DFT results

| Formula | Symmetry | Case | Theory | Remark | Energy of cleavage [J m-2] |
|---|---|---|---|---|---|
| WMo₂ReSe₈ | Pm | atomically thin sheet, 2-layer slab | r2SCAN+D3(BJ) | - | 0.48 |
| tolbachite (CuCl₂) | C2/m | atomically thin sheet, 2-layer slab | r2SCAN+D3(BJ) | doubtful | 0.23 |